{"compound": "hydroxylated monoclinic HfO2(001), with 7.6 bridging OH per nm²", "system": "O atom (bonded to H and O; accepting an H bond from O, donating an H bond to O) of intact adsorbed H2O2, coverage 0.95 per nm²", "method": "r2SCAN ΔSCF on r2SCAN+rVV10 geometries", "remark": "not checked against measurements", "initial-state O 1s core-level shift vs. O bonded to H and O in gas-phase H2O2 [eV]": 0.39}
{"compound": "hydroxylated hexagonal La2O3(0001), with 10.0 OH per nm²", "system": "O atom (in CH4AlO; bonded to H and Al, and to La of the surface; accepting 2 H bonds from O) of the adsorbed product of the step O-AlMe2* + H2O → O-AlMe(OH)* + CH4 (earlier: AlMe3 monomer binds at O-H and loses Me as CH4), coverage 0.83 per nm²", "method": "r2SCAN ΔSCF on r2SCAN+rVV10 geometries", "remark": "not checked against measurements; one of several forms of this termination; the surface is metastable, as it has a lower form; the product may have lower forms", "initial-state contribution to the O 1s core-level shift relative to O bonded to 2 H in gas-phase H2O [eV]": -1.31}